Pt3Cu5 in No. 119; PET-OMat-S (machine-learned potential); elastic constant C44: 83.10 GPa; Poisson's ratio (Hill average): 0.356; longitudinal speed of sound in a polycrystal: 4.269 km/s; transverse speed of sound in a polycrystal: 2.020 km/s; elastic Debye temperature: 285.3 K
CrNi7 in P4/mmm; DFT (PBEsol); density of states within about 0.2 eV of the Fermi level: 1.462 states/eV per atom; spin polarisation near the Fermi level: -27.72 %
Hg2SiS4 in No. 121; MACE-MPA-0 (machine-learned potential); elastic constant C11: 23.74 GPa; elastic constant C12: 51.16 GPa; elastic constant C13: 31.60 GPa; elastic constant C33: 40.59 GPa; elastic constant C44: 20.12 GPa
LaYAsSb in No. 160; DFT (PBEsol); bulk modulus: 68 GPa
ScWN3 in R3c; DFT (r2SCAN); calculated smallest direct gap: 1.832 eV
SnBiSe2 in No. 11; SevenNet-l3i5 (machine-learned potential) (remark: doubtful: it relaxed to a cell whose proportions differ from the given one's by over 8%; without LO-TO splitting); highest zone-center phonon frequency: 114 cm⁻¹
Fe5Ni4Si3 in No. 12; SevenNet-0 (machine-learned potential) (remark: doubtful: it relaxed to a cell whose proportions differ from the given one's by over 8%); shear modulus (Hill average): 40.48 GPa; Young's modulus (Hill average): 113.5 GPa; Poisson's ratio (Hill average): 0.402; longitudinal speed of sound in a polycrystal: 5.722 km/s; transverse speed of sound in a polycrystal: 2.312 km/s; elastic Debye temperature: 351.2 K
MnC18N5H16O4 in No. 2, +4.5% axial strain along [001] at fixed cross-section; r2SCAN+SOC; net magnetic moment: 0.09 μB per atom